Calculated properties

We ran r2SCAN on orthorhombic SrLaAu2Ge2 (strontium lanthanum gold germanide) (Imm2) and found that its plasma energy is 3.07 eV, its root-mean-square Fermi velocity is 4.21 ×10⁵ m/s, its product of electrical resistivity ρ and carrier mean free path λ is 23.8 ×10⁻¹⁶ Ω m², its min. plasma freq. is 2.90 eV, its ħω_p (max) is 3.21 eV and its resistivity × MFP along the best axis is 23.2 ×10⁻¹⁶ Ω m².
We ran r2SCAN on monoclinic intermetallic YMg11Zn (C2/m) and found that its 400–700 nm absorption cross section per volume of a sphere in water in the small-particle limit is 8.8 μm²/μm³ and its 700–1350 nm absorption cross section per volume of a sphere in water in the small-particle limit is 2.6 μm²/μm³.